BaCuSn<sub>3</sub> (#107), -1% biaxial strain in the (100) plane by DFT (r2SCAN) => average volume per atom 26.7 A^3/atom
Au<sub>5</sub>Sn (#12) by DFT-PBEsol => formation enthalpy -0.04 eV/atom [observed: Au5Sn (ζ′, hcp, R32): formation enthalpy -34.8 kJ/mol]
W2Sn2Te5Se3 (Pm) by BEEF-vdW => calculated bandgap 0.00 eV
TiVGe (#139), +1% uniaxial strain along [100], other dimensions held by r²SCAN+SOC => density of states N(E) averaged over approximately E<sub>F</sub> ± 0.2 eV 0.529 states/eV per atom
In<sub>4</sub>Co (#139) by LDA (VWN) => density of states N(E) averaged over approximately E<sub>F</sub> ± 0.2 eV 0.640 states/eV per atom
RhNi<sub>2</sub>AgAl<sub>4</sub> (#123) by hybrid DFT (HSE06) => frequency of the lowest Γ-point optical mode (negative values denote imaginary frequencies) 98.01 cm⁻¹
Zr<sub>2</sub>HfN (#71), on the lattice of Zr2TiN by DFT (r2SCAN) => density of states N(E) averaged over approximately E<sub>F</sub> ± 0.2 eV 0.622 states/eV per atom, avg. Fermi velocity v<sub>F</sub> 3.609 10⁵ m/s, ħω_p (directional average) 4.093 eV, product of resistivity and electron mean free path, averaged over directions 14.84 10⁻¹⁶ Ω m²
Ga<sub>7</sub>As<sub>3</sub>Sb<sub>4</sub> (#160) by DFT (r2SCAN) (remark: without LO-TO splitting) => highest optical phonon frequency at Γ 258 cm⁻¹